DFT results

Compound & Space group & Case & Theory & Remark & Result \\
\hline
NaLaSe2 & P-3m1 & - & WC & - & V/N 28.8 Å3/atom \\
wolframite-type nickel(II) molybdate & - & -1.2% uniaxial strain along [100] & PBEsol & not the ground state & V/N 10.2 Å3/atom \\
Ca$_3$Pb$_6$BiSb$_2$ & C2/m & - & PET-OMat-S (machine-learned potential) & - & E$_f$ -0.35 eV/atom \\
SrPb3Se4 & Cmmm & - & PBEsol & - & incompressibility 52 GPa \\